Computed values

Compound; System; Theory; Remark; Result
surface of dried amorphous SiO2, with exposed Si atoms under strain and 1.4 free OH per square nanometre; reacted HfBr4 (split into Br3Hf (on O and Si) and Br (on Si)), coverage 0.69 per nm²; r2SCAN on r2SCAN+rVV10 geometries; "one small patch, and a learned potential made the glass; the surface is metastable, as it has a lower form; other products may be lower"; change in vacuum level on adsorption (after minus before) 0.30 eV
loss of neutral Pd from gas-phase Pd(OH)⁺ to give OH⁺; -; ωB97M-V//ωB97X-D3(BJ); not checked against measurements; dissociation energy at 0 K 6.20 eV
H in place of one Al atom 2.3 Å below the Al-terminated θ-CuAl2(001) surface; H sits at the side of the vacancy, whose formation is included; rev-vdW-DF2; -; "Δz of H from the topmost clean-surface atoms (positive outward) -1.51 angstrom; off-centre displacement of the hydrogen atom 1.41 angstrom; closest hydrogen–aluminum contact distance 1.76 angstrom; atoms-in-molecules (AIM) charge of hydrogen -0.88 e; max. host atom displacement 0.34 angstrom"
gas-phase dissociative ionization e⁻ + SiMe3(OCH2CF3) → SiMe3 + OCH2CF3⁺ (rearranged) + 2 e⁻; -; ωB97M-V//ωB97X-D3(BJ); not checked against measurements; thermochemical threshold at 0 K 13.00 eV